DFT results

We ran r²SCAN+D3(BJ) on orthorhombic SeOF$_2$ (Pca2$_1$) (external pressure of 8 GPa) and found that its distance from F to its farthest first-shell neighbor is 1.752 Å and its ΔV/V$_0$ is -21.31 %.
When monoclinic ScSeF (C2/m) (under biaxial strain of +1.5% in the (001) plane) is calculated with HSE06+D3, the distance from F to its farthest first-shell neighbor is 2.189 Å and the strain perpendicular to the (001) plane is -1.396 %.
When orthorhombic BeHF (I2$_1$2$_1$2$_1$) (under biaxial strain of -1% in the (100) plane) is calculated with r2SCAN, the distance from F to its farthest first-shell neighbor is 1.546 Å and the strain perpendicular to the (100) plane is -0.013 %.
When orthorhombic SbF$_3$ (Ama2) (external pressure of 1 GPa) is calculated with HSE06+D3, the distance from F to its farthest first-shell neighbor is 1.976 Å.
When orthorhombic Rb$_4$I$_3$BrF$_4$ (Amm2) (+1.5% [001] uniaxial strain) is calculated with r2SCAN, the distance from F to its farthest first-shell neighbor is 2.938 Å and the average transverse strain is -0.399 %.
We ran r²SCAN+D3(BJ) on AuF2 (Cmce) (+2% uniaxial strain along [001]) and found that its distance from F to its farthest first-shell neighbor is 2.088 Å and its average transverse strain is -0.765 %.
When monoclinic C$_2$F$_4$ (P2$_1$/c) (external pressure of 3 GPa) is calculated with HSE06+D3, the distance from F to its farthest first-shell neighbor is 1.316 Å and the ΔV/V$_0$ is -15.41 %.
We ran r2SCAN on orthorhombic HgCa$_2$F$_6$ (Immm) (under biaxial strain of +2.4% in the (001) plane) and found that its distance from F to its farthest first-shell neighbor is 2.877 Å and its strain perpendicular to the (001) plane is -2.411 %.
When monoclinic MoSrF$_6$ (C2/m) (under biaxial strain of -0.75% in the (100) plane) is calculated with PBEsol, the distance from F to its farthest first-shell neighbor is 1.964 Å and the strain perpendicular to the (100) plane is 2.494 %.
We ran HSE06 on MnAlF5 (Immm) (+0.8% biaxial strain in the (100) plane) and found that its distance from F to its farthest first-shell neighbor is 2.039 Å and its strain perpendicular to the (100) plane is -0.376 %.
We ran r²SCAN+D3(BJ) on monoclinic SbNS$_2$F$_6$ (C2/m) (external pressure of 1 GPa) and found that its distance from F to its farthest first-shell neighbor is 1.894 Å and its ΔV/V$_0$ is -5.057 %.
When orthorhombic CsBrF$_2$ (Pnnm) (external pressure of 4 GPa) is calculated with r2SCAN, the distance from F to its farthest first-shell neighbor is 1.965 Å and the ΔV/V$_0$ is -21.54 %.
We ran r2SCAN on orthorhombic KRbBr$_2$F$_2$ (Cmcm) (under biaxial strain of +3% in the (100) plane) and found that its distance from F to its farthest first-shell neighbor is 2.888 Å and its strain perpendicular to the (100) plane is -1.866 %.
We ran HSE06 on monoclinic Au$_2$LiNaF$_8$ (C2/m) (under biaxial strain of +1.2% in the (001) plane) and found that its distance from F to its farthest first-shell neighbor is 1.930 Å and its strain perpendicular to the (001) plane is -0.856 %.
When monoclinic TiCs$_2$F$_4$Cl$_2$ (C2/m) (under biaxial strain of +1.6% in the (001) plane) is calculated with PBEsol, the distance from F to its farthest first-shell neighbor is 1.855 Å and the strain perpendicular to the (001) plane is -1.684 %.
We ran HSE06+D3 on orthorhombic Br$_3$F (Cmc2$_1$) (external pressure of 4 GPa) and found that its distance from F to its farthest first-shell neighbor is 1.882 Å and its ΔV/V$_0$ is -25.49 %.
When triclinic MoN$_2$F$_4$ (P$\bar{1}$) is calculated with r²SCAN+rVV10, the distance from F to its farthest first-shell neighbor is 2.074 Å.
We ran r2SCAN on monoclinic Ca$_5$B$_3$O$_9$F (Cm) (external pressure of 2 GPa) and found that its distance from F to its farthest first-shell neighbor is 2.427 Å and its ΔV/V$_0$ is -1.972 %.
We ran HSE06 on orthorhombic VRb$_2$Cl$_3$F (Immm) (+1.6% [001] uniaxial strain) (remark: not the ground state) and found that its distance from F to its farthest first-shell neighbor is 2.109 Å and its average transverse strain is -0.171 %.